First-principles data

LAK on r²SCAN geometries gives a Zn atom (bonded to 4 O at 1.90 to 2.03 Å) in amorphous InGaZnO4 of low density (4.75 g/cm³) (defect-free, quenched sample 3) (remark: such values missed their lab check; a learned potential made the glass) a quadrupole coupling C_Q of ⁶⁷Zn of -25.0 MHz.